Simulation summary

## N on O's site near the interface of amorphous Al2O3 on amorphous InGa3Zn2O8, 1.1 Å into the amorphous InGa3Zn2O8 from interface 1, at a site bonded to 2 Ga + 1 In
TASK results
remark: one site in one model; a metastable level in HSE06; the glass itself may hold the carrier; the same calculation in HSE06 missed its lab check
ε(0/-1) − E$_{VBM}$, a-InGa$_{3}$Zn$_{2}$O$_{8}$: 0.56 eV

## monoclinic hafnium dioxide (P2$_{1}$/c, No. 14), oxygen divacancy (V$_{\mathrm{O}}$–V$_{\mathrm{O}}$), 4-fold Hf-coordinated O site (mean distance 2.20 Å) and 4-fold Hf-coordinated O site (mean distance 2.20 Å), total magnetic moment 1 μB for q = -1 and 0 μB for q = -2
r2SCAN meta-GGA results
remark: the spin is unsure; such barriers missed their lab check, and real ones can be far lower
classical e⁻ capture barrier (CCD curve crossing, q$_{initial}$ = -1): 0.08 eV
non-radiative electron-capture barrier by Marcus theory, starting from charge state -1: 0.08 eV

## Si dangling bond with three N back-bonds plus an added H atom near the interface between Si$_{3}$N$_{4}$ and GaN(1-100), 4.5 Å into the a-Si$_{3}$N$_{4}$ from interface 1
HISS results
remark: one site in one model; a lower structure may be missing; not checked against measurements
passivation energy ΔE$_{pass}$ w.r.t. molecular H$_{2}$ at E$_{F}$ − E$_{VBM}$ = E$_{g}$/2 in GaN (< 0 if exothermic): -0.10 eV

## Si(100)-(2×1) with 0.5 ML OH and 0.5 ML H (one of each on every dimer, OH all on one side of the row), band of the Mo-O stretch of O bonded to Mo (one mode per cell) at the reacting site after the step O-H* + O-MoO2Cl* → (O)2MoO2* + HCl (earlier: MoO2Cl2 binds at O-H and loses Cl as HCl), cell covering 1.2 square nanometres
r2SCAN+rVV10 results
remark: not checked against measurements; the product may have lower forms
out-of-plane IR intensity per cell: 90 km/mol

## polar orthorhombic (Pca21) ZrO$_{2}$ with Ca on 6.25% of the cation sites and Nb on 12.5% of the cation sites, zero external stress, single Zr$_{26}$Nb$_{4}$Ca$_{2}$O$_{64}$ SQS cell, concerted ferroelectric switching via tetragonal geometry
r2SCAN meta-GGA results
remark: not checked against measurements
ferroelectric switching barrier: 31.3 meV per formula unit
end-point energy difference of the switching path (final minus initial) at fixed dopant arrangement: -14.1 meV per formula unit
spontaneous polarisation along c, taken as half the switched charge: 49.4 μC cm⁻²

## freestanding (210)-oriented brookite (Pbca) TiO$_{2}$ film 4 cation layers thick, hkl in the 9.2 × 5.4 × 5.1 Å cell setting, 7 H$_{2}$O/73 Å² adsorbed on each face
one-shot HSE06 on r2SCAN+rVV10 orbitals and geometries results
remark: not checked against measurements; these methods wrongly put other TiO2 phases below rutile
formation energy from bulk rutile (P42/mnm) and free H$_{2}$O molecules at 0 K: -173.1 meV per cation
total energy of the uncleaved crystal relative to that of bulk rutile (space group P42/mnm): -42.7 meV per cation

## a-Ga-Zn-O (cation ratio Ga:Zn = 1:5), O atom (bonded to 1 Ga and 2 Zn; 3.27 Å from the defect) at interstitial H (charge +1; as a hydroxyl; nearest metals Zn at 2.4 Å, Zn at 2.5 Å, Zn at 2.5 Å, Zn at 2.6 Å and Zn at 2.8 Å)
HSE06 on r2SCAN geometries results
remark: such values missed their lab check; a learned potential made the glass; includes a lasting rearrangement of the glass
¹⁷O quadrupolar coupling constant C_Q: 3.86 MHz

## β-gallia, lithium–vacancy complex (Li$_{\mathrm{Ga}}$–V$_{\mathrm{O}}$), charge +1, spin 1/2, on the Ga site with 4 O at a mean 1.84 Å and the O site with 3 Ga at a mean 1.91 Å, about C1 symmetry, nucleus: O with 1 Li at 1.87 Å and 2 Ga at 1.89 to 2.03 Å, with the most spin
r2SCAN on HSE06 geometries results
oxygen-17 quadrupole coupling constant (QCC): -10.7 MHz
atomic spin population (Voronoi partitioning): 0.739 electrons

## HfZrO4 (Pc), Al on Zr's site next to N on O's site, polar orthorhombic phase, Hf and Zr in alternate (001) planes, charge +3, spin 1/2, on the O site with 1 Hf and 2 Zr at a mean 2.11 Å, about C1 symmetry, nucleus: Hf with 7 O at 2.06 to 2.30 Å, 3.1 Å from the atom with the most spin
PBEsol on HSE06 geometries results
atomic spin population (Voronoi partitioning): 0.012 electrons

## a-In-Ga-O (cation ratio In:Ga = 2:1), O atom (of a hydroxyl; neighbours In at 2.23 Å (which has 6 O), In at 2.26 Å (5 O); H at 0.971 Å; 0.97 Å from the defect) at interstitial H (charge +1; as a hydroxyl; nearest metals In at 2.6 Å, In at 2.6 Å, In at 2.8 Å, Ga at 2.8 Å and Ga at 3.0 Å)
HSE06 ΔSCF on r2SCAN geometries results
remark: a learned potential made the glass; without the cell's charged background, about 0.2 eV higher per unit of positive charge
XPS chemical shift ΔE$_{b}$ of the O 1s level relative to its mean in the defect-free film: 1.24 eV

## amorphous multicomponent oxide with In, Ga and Zn cations in a mole ratio of 1:2:1, O atom (bonded to 1 In and 2 Ga; 2.71 Å from the defect) at interstitial H (charge +1; as a hydroxyl; nearest metals Ga at 2.3 Å, Ga at 2.6 Å, In at 2.7 Å, Ga at 2.8 Å and In at 3.0 Å)
r2SCAN meta-GGA results
remark: not checked against measurements; a learned potential made the glass; without the cell's charged background, about 0.2 eV higher per unit of positive charge; with the core hole its sign may differ
O 1s BE shift (initial state only) vs. mean O BE of the defect-free film: 0.10 eV
O 1s BE shift (initial state only, same atom, defective minus pristine): 0.26 eV

## cubic yttrium(III) oxide, nickel at the yttrium position, charge 0, spin 1/2, on the Y site with 6 O at a mean 2.28 Å, about Ci symmetry, nucleus: Y with 6 O at 2.24 to 2.34 Å, 3.4 Å from the atom with the most spin, mean of 2 alike
r2SCAN on HSE06 geometries results
atomic spin population (Voronoi partitioning): 0.002 electrons

## intermediate in the aqueous cleavage of the Si-C bond of SiF3-CH2CH2SiH3 (a cluster model of SiC or SiCO) by F⁻, 3 further explicit waters, etchant at 1 mol/L, associative path; at this point: adduct
ωB97M-V/SMD//B3LYP-D4 results
Wiberg index of the scissile Si–C bond to the leaving group: 0.70
IAO charge on the central Si atom: 1.89 e
leaving C atom charge (IAO): -0.72 e
Wiberg index of the Si–O bond just formed: 0.31

## gas-phase silylation Mo((CH3)3CN)2Cl2 + Si2H6 → Mo((CH3)3CN)2(SiH3)Cl + SiH3Cl
PBE0-D3(BJ)//ωB97X-D3(BJ) results
remark: not checked against measurements
ΔH‡ (298 K, singlet path, vs. separated reactants): 108.2 kJ/mol

## a-In-Zn-O (cation ratio In:Zn = 2:1), O atom (neighbours Zn at 1.97 Å (which has 4 O), In at 2.09 Å (3 O), In at 2.31 Å (6 O), In at 2.40 Å (5 O); 3.37 Å from the defect) at an O vacancy with one H 2.7 Å away (charge 0; as H on metal; the missing O was bonded to 3 In; the metals nearest to the vacant site are In at 1.7 Å, Zn at 2.4 Å, In at 2.5 Å, Zn at 2.5 Å and Zn at 3.2 Å)
r2SCAN meta-GGA results
remark: a learned potential made the glass; the structure isn't a minimum in HSE06; it may ionize in a larger cell; this form is never the stable one in HSE06
s-like net spin within the atom's PAW radius: 0.003 electrons
p-orbital spin population in the atom's PAW sphere: 0.065 electrons

## HCO adsorbed on Ir(111) precovered with 7.8 CO per nm², 1.03 nm² cell
r2SCAN+rVV10//rev-vdW-DF2 results
remark: the same calculation in rev-vdW-DF2 missed its lab check on clean surfaces; the layer rearranges into a higher form than its reference, and a lower one may exist
formation energy w.r.t. CH$_{4}$(g) + H$_{2}$O(g) + H$_{2}$(g): 1.49 eV
coverage-induced change in adsorption energy from the clean surface (positive if weaker): 0.30 eV